Within r2SCAN+rVV10, Y₈C₃N [R3̄m] is found to have a mass density of 4.72 g cm⁻³, an energy relative to the most stable decomposition products of 12 meV/atom, a crystal binding energy relative to isolated atoms of 5.87 eV/atom and an electronic DOS g(EF) of 0.49 per eV per atom.